MS2 predicts that CoNi<sub>3</sub>Si<sub>8</sub> [Pm-3m] (+1.6% biaxial strain in the (110) plane) (remark: doubtful) has an average DOS within approximately ±0.4 eV of the Fermi level of 0.166 states/eV per atom.
DFT (PBEsol) predicts that Ga<sub>4</sub>Al<sub>2</sub>Sb<sub>2</sub>PN<sub>3</sub> [Pm] (+0.8% uniaxial strain along [001]) has an average DOS within approximately ±0.4 eV of the Fermi level of 0.222 states/eV per atom and an applied uniaxial stress (σ > 0 for tension) of 0.935 GPa.